| crystal | symmetry | method | result |
|---|---|---|---|
| monoclinic AuS | C2/m | rev-vdW-DF2 | VRH shear modulus G 11.88 GPa; Hill-averaged Young's modulus 31.44 GPa; ΔE (vs. P21/c phase) -23.03 meV/atom; Hill-averaged Poisson ratio 0.323 |
| orthorhombic TiTaHf<sub>2</sub>O<sub>8</sub> | C222 | PET-OMat-S (machine-learned potential) | VRH shear modulus G 43.58 GPa; Hill-averaged Young's modulus 120.5 GPa; Hill-averaged Poisson ratio 0.383; isotropic aggregate V<sub>P</sub> 5.586 km s⁻¹; transverse sound velocity v<sub>t</sub> of the polycrystalline aggregate 2.437 km s⁻¹; Debye characteristic temperature from elastic data 344.4 K |